Sr4SbAs (space group P4/mmm) by PET-OMat-S (machine-learned potential) => bulk modulus B_0 30 GPa
hexagonal Zr4GaSnC2 (space group P-6m2) by DFT-PBEsol => bulk modulus B_0 140 GPa
tetragonal KTl2NbSe4 (space group I-42m) by DFT-PBEsol => bulk modulus B_0 21 GPa
monoclinic Pb2Sn2SeSTe2 (space group P2/m) by PET-OMat-S (machine-learned potential) => bulk modulus B_0 43 GPa
orthorhombic TiSiO4 (space group Cmmm) by PET-OMAD-S (machine-learned potential) => bulk modulus B_0 247 GPa
SrCaPd2Si2 (space group P4mm) by DFT-HSE06 => bulk modulus B_0 57 GPa
orthorhombic Ba2CuIrGe6 (space group Amm2) by MACE-MPA-0 (machine-learned potential) => bulk modulus B_0 62 GPa
tetragonal PdPtAgAl (space group I4/mmm) by DFT-PBEsol => bulk modulus B_0 173 GPa